First-principles data

r2SCAN meta-GGA gives a defect pair of Ti incorporated on the Hf sublattice and a missing O atom in m-HfO<sub>2</sub> (on the O site with 3 Hf neighbours at a mean 2.08 Å, net spin 1 μB at charge +1 and 2 μB at charge 0) (remark: the spin is unsure; the host also self-traps holes; such values missed their lab check) a PL FWHM (0 K, hole capture, initial charge 0) of 0.48 eV. r2SCAN meta-GGA gives a defect pair of Be incorporated on the Si sublattice and Mg incorporated on the Si sublattice in 4H-SiC (P6<sub>3</sub>mc, no. 186) (on the hexagonal site of Si and the hexagonal site of Si, net spin 1 μB at charge -1 and 0 μB at charge -2, in a metastable form at charge -2) (remark: the spin is unsure; such values missed their lab check) a photoluminescence linewidth at 0 K for recombination of a conduction-band electron with the defect in charge state -1 of 0.36 eV and a PL FWHM (0 K, hole capture, initial charge -2) of 0.28 eV.